We ran r2SCAN + T-matrix and Boltzmann transport on lanthanum on the tin site (La_Sn) in tetragonal rutile SnO2 (charge state -1, free-carrier scattering neglected, defect concentration 1 × 10²⁰ cm⁻³, directionally averaged) (remark: this method missed its lab check on dopants that give free carriers; the defect's scattering is probably a little low) and found that its suppression of the phonon thermal conductivity at 300 K is 36 % and its excess thermal resistivity at 300 K is 12 m K/kW. When Cr on Zn's site in wurtzite ZnO (P63mc) (charge +1, 3 unpaired electrons, no free-carrier scattering, 1e20 defects/cm³, averaged over directions) is calculated with r2SCAN + T-matrix and Boltzmann transport (remark: this method missed its lab check on dopants that give free carriers; the defect's scattering is probably a little low; leaves out scattering by the defect's spin or reorientation), the suppression of the phonon thermal conductivity at 300 K is 29 % and the excess thermal resistivity at 300 K is 8.5 m K/kW. When fluorine in an interstitial position (F_i) in alpha-Ga2O3 (charge state -1, free-carrier scattering neglected, defect concentration 1 × 10²⁰ cm⁻³, directionally averaged) is calculated with HSE06 (partly with r2SCAN force constants) + T-matrix and Boltzmann transport (remark: the same calculation in r2SCAN missed its lab check on dopants that give free carriers; the defect's scattering is probably a little low), the suppression of the phonon thermal conductivity at 300 K is 6.8 % and the excess thermal resistivity at 300 K is 5.0 m K/kW.